Computed values

- WN (space group Pm-3m), Ar trapped at a vacancy of W: PBEsol on rescaled r2SCAN geometries (remark: not checked against measurements; the lowest interstitial has a host atom off its site, which may take a high barrier to reach; in the undisturbed crystal it would dissolve less, bind to vacancies much more strongly and perhaps move faster; the small cell strains the interstitial, raising its energy) log10 of the vacancy concentration per host atom required to trap 50% of the Ar at 100 °C -77.2, log10 of the vacancy concentration per host atom required to trap 50% of the Ar at 400 °C -42.8, log10 of the vacancy concentration per host atom required to trap 50% of the Ar at 800 °C -26.9
- TiSi2 (space group Cmcm), Ar bound to the Ti vacancy: PBEsol on rescaled r2SCAN geometries (remark: not checked against measurements; the lowest interstitial has a host atom off its site, which may take a high barrier to reach; the small cell strains the interstitial, raising its energy) log10 of the vacancy concentration per host atom required to trap 50% of the Ar at 100 °C -62.2, log10 of the vacancy concentration per host atom required to trap 50% of the Ar at 400 °C -34.5, log10 of the vacancy concentration per host atom required to trap 50% of the Ar at 800 °C -21.6
- AlTi (space group P4/mmm), Ar bound to the Ti vacancy: DFT-r2SCAN (remark: not checked against measurements; run without spin, though r2SCAN would give the crystal moments) log10 of the vacancy concentration per host atom required to trap 50% of the Ar at 100 °C -57.8, log10 of the vacancy concentration per host atom required to trap 50% of the Ar at 400 °C -32.5, log10 of the vacancy concentration per host atom required to trap 50% of the Ar at 800 °C -20.7
- Ru (space group P63/mmc), one argon atom captured by a single vacancy: DFT-r2SCAN (remark: not checked against measurements; the small cell strains the interstitial, raising its energy) log10 of the vacancy concentration per host atom required to trap 50% of the Ar at 100 °C -109.5, log10 of the vacancy concentration per host atom required to trap 50% of the Ar at 400 °C -61.2, log10 of the vacancy concentration per host atom required to trap 50% of the Ar at 800 °C -38.8